First-principles data

| crystal | symmetry | case | experiment | method | remark | result |
|---|---|---|---|---|---|---|
| Al2SiO5 | Cmcm, #63 | - | Al2SiO5 (andalusite, Pnnm): density = 3.2 g/cm³ (approximate) | DFT (PBEsol) | - | unit-cell edge length a 3.550 Å; b lattice parameter 9.214 Å; c-axis lattice parameter 9.099 Å; density ρ 3.616 g/cm3; average nearest-neighbour interatomic distance 1.783 Å; average nearest-neighbor distance around Si (CN = 6) 1.806 Å |
| AgNO2 | Imm2, #44 | two-dimensional structure, thickness of 2 layers | - | r2SCAN+D3(BJ) | - | ionization energy 6.62 eV |
| HfSSe | P3m1, #156 | neutral sulfur vacancy (site 1 of 4), relative to the pure elements, supercell of 36 atoms | - | MACE-MPA-0 (machine-learned potential) | doubtful: it includes the strain energy of another functional's geometry | ΔEf 3.18 eV |
| WAlBi | I4mm, #107 | neutral tungsten vacancy, relative to the pure elements, supercell of 27 atoms | - | PET-OMat-S (machine-learned potential) | - | ΔEf -0.33 eV |
| PtSe2 | - | neutral Se vacancy in a sheet, 36-atom cell, Se-rich | - | DFT (PBEsol) | - | ΔEf 2.07 eV |
| MgCd2ZnS4 | P3m1, #156 | neutral zinc vacancy, periodic cell with 32 atoms | - | DFT (PBEsol) | doubtful | net magnetic moment of the simulation cell (spin only) 0.105 μ_B; largest on-site spin moment 0.016 μ_B |
| zinc-blende AlP(110) | F-43m, #216 | t_film = 17.4 Å | bulk AlP (zincblende, F-43m): smallest direct gap = 3.62 eV (298 K) | r2SCAN meta-GGA | - | computed smallest direct gap 1.835 eV |
| ordered Sn0.625Ge0.375 | P-43m, #215 | - | - | r2SCAN meta-GGA | - | unit-cell edge length a 6.243 Å |
| Sc4AlGaN6 | C2/m, #12 | - | - | r2SCAN meta-GGA | - | minimum nearest-neighbour distance 2.113 Å |
| Zr5CN4 | R-3m, #166 | neutral carbon interstitial, periodic cell with 30 atoms | - | DFT (PBEsol) | - | largest atomic shift in the host crystal 0.623 Å |
| Mg2Pt3O8 | R-3m, #166 | indium on the magnesium site, on 1 of 4 sublattice sites | - | DFT (PBE) | doubtful: it includes the strain energy of another functional's geometry | substitution energy E_sub 3.02 eV |
| Ga3PAs2 | P63mc | (10-10) surface, 3.4 Å film | - | DFT (PBE) | doubtful: it includes the strain energy of another functional's geometry | surface energy 0.42 J/m^2 |
| dhcp Pd(0001) | - | t_film = 6.8 Å | Pd (fcc, Fm-3m): mean surface energy = 2.1 J/m² | PET-MAD-S 1.6 (machine-learned potential) | - | surface energy 1.54 J/m^2 |
| face-centered cubic Ba(111) | - | t_film = 3.6 Å | - | DFT (PBEsol) | - | surface energy 0.41 J/m^2 |
| CaCo2As2 | I4/mmm, #139 | nickel on the cobalt site, on 1 of 10 sublattice sites | - | r2SCAN meta-GGA | - | unit-cell edge length a 4.007 Å; c-axis lattice parameter 10.13 Å; average bond length at the dopant site (4 nearest neighbors) 2.354 Å; change in cell volume per atom 0.141 % |
| BiSbSTe2(010) | C2/m, #12 | t_film = 8.4 Å | - | DFT (PBE) | - | surface energy 0.18 J/m^2 |